Simulation summary

According to PBE, Ga substituting for Al (site 2 of 3) in MoAl2 (space group Cmmm) (1 in 36) has an average DOS within approximately ±0.4 eV of the Fermi level of 0.666 states/eV per atom. According to PBE, S5Te3VZr (space group P1) (remark: doubtful: this method may have relaxed the cell to another structure than the given one) has an average DOS within approximately ±0.4 eV of the Fermi level of 0.316 states/eV per atom and a ZrVTe8–ZrVS8 mixing energy (P422 endmembers as reference) of -4.705 meV atom⁻¹. According to PBE, O substituting for N (next to 6 Zr) in N5NbZr4 (space group C2/m) (6.67% O) (remark: doubtful: the cells may differ in a second way, such as a distortion that only some of them made, so their differences needn't come from the stated change) has an average DOS within approximately ±0.4 eV of the Fermi level of 0.343 states/eV per atom. At the r2SCAN level, LiO2Ti (space group I41/amd) shows an average DOS within approximately ±0.4 eV of the Fermi level of 0.310 states/eV per atom. According to PBEsol, P substituting for O (next to 3 Cu and 1 Zn) in CuO2Zn (space group P3m1) (1 in 18) has an average DOS within approximately ±0.4 eV of the Fermi level of 0.637 states/eV per atom. At the r2SCAN level, B substituting for C in HfZrC2 (space group R-3m) (1 in 14) shows an average DOS within approximately ±0.4 eV of the Fermi level of 0.163 states/eV per atom. At the AM05 level, Si4GeC3 (space group P-43m) (remark: doubtful) shows an average DOS within approximately ±0.4 eV of the Fermi level of 0.121 states/eV per atom. At the PBE level, Sn substituting for Cr in chromium dihydride (space group Fm-3m) (1 in 8) (remark: not the ground state) shows an average DOS within approximately ±0.4 eV of the Fermi level of 0.411 states/eV per atom, a near-EF spin polarization of 35.72 %, a net spin magnetisation per cell of 19.46 μB and a maximum local spin moment of 2.788 μB.